Task: estimate the PET-OMAD-S (machine-learned potential) result for GaRu₂Sc [Fm3̄m, no. 225].
Answer: mean atomic volume 14.5 Å3/atom

Task: estimate the DFT (LDA) result for Hg₃PClI₂ [Pm, no. 6].
Answer: theoretical VBM–CBM gap 0.95 eV

Task: estimate the PET-OMAD-S (machine-learned potential) result for PbSnSi₂O₈ [Cmm2, no. 35].
Answer: isotropic shear modulus μ (Hill approximation) 108.5 GPa, isotropic Young's modulus in the Voigt–Reuss–Hill (VRH) scheme 276.7 GPa, Poisson's ratio (Voigt–Reuss–Hill average) 0.276, longitudinal acoustic velocity (polycrystalline average) 7.148 km/s, transverse elastic wave velocity in the polycrystal 3.978 km/s and elastic Debye temperature θ_D 606.2 K

Q: What does DFT-PBEsol give for CoNiCu [P4mm]?
A: The enthalpy of formation is 0.10 eV/atom.

Task: estimate the PET-MAD-S 1.6 (machine-learned potential) result for ZnHgCdS₃ [P3m1, no. 156].
Answer: isotropic shear modulus μ (Hill approximation) 18.31 GPa, isotropic Young's modulus in the Voigt–Reuss–Hill (VRH) scheme 49.98 GPa, second-order elastic constant C11 86.64 GPa, second-order elastic constant C12 46.34 GPa, second-order elastic constant C13 44.97 GPa and second-order elastic constant C33 111.2 GPa

Task: estimate the DFT-PBEsol result for Ba₄PoTe₃ [Pm3̄m, no. 221].
Answer: static ε_r 13.5

Task: estimate the DFT-PBEsol result for Na2Te5 [C2/m].
Answer: lowest zone-center optical phonon frequency (negative if imaginary) 17.39 1/cm

Q: What does PET-OMat-S (machine-learned potential) give for zinc-blende beryllium telluride (-1.5% uniaxial strain parallel to [110])?
A: The strain-induced change in total energy is 1.787 meV/atom and the σ (uniaxial, tension positive) is -1.634 GPa.

Q: What does r2SCAN+rVV10 give for Nb3VCN2 [Immm]?
A: The density of states N(E) averaged over approximately E_F ± 0.2 eV is 0.514 states/eV per atom.

Task: estimate the DFT-HSE06 result for SnLa₂MgO₆ [R3̄, no. 148] (+2.4% uniaxial strain parallel to [0001]).
Answer: theoretical minimum direct band gap 6.155 eV, strain-induced change in total energy 4.706 meV/atom and σ (uniaxial, tension positive) 4.826 GPa

Task: estimate the DFT-PBEsol result for elpasolite Cs2KInF6 [Fm-3m].
Answer: lowest zone-center optical phonon frequency (negative if imaginary) -37.82 1/cm

Q: What does DFT-r2SCAN give for In₂Na₂OSe₃ [C2, no. 5]?
A: The static ε_r is 8.8.

Q: What does OFR2 give for CdZn4S2Te3 [R3m]?
A: The harmonic average of the effective mass of holes over crystal directions is 0.246 m₀.

Q: What does DFT-PBEsol give for Mo2Ru4AgAl [R-3m] (-3.6% uniaxial strain along [0001], other dimensions held) (remark: without LO-TO splitting)?
A: The top zone-centre optical mode is 413 1/cm.

Q: What does PET-OMAD-S (machine-learned potential) give for MoZr₃Si₂ [Cmmm, no. 65]?
A: The mean atomic volume is 17.5 Å3/atom.

Q: What does DFT-r2SCAN give for Zr₄N₂SbS [P6̄m2, no. 187]?
A: The D_calc is 6.998 g/cc, the mean nearest-neighbour distance is 2.429 angstrom, the unit-cell parameter a is 3.447 angstrom, the unit cell dimension c is 12.61 angstrom and the mean N-site bond distance (CN = 6) is 2.299 angstrom.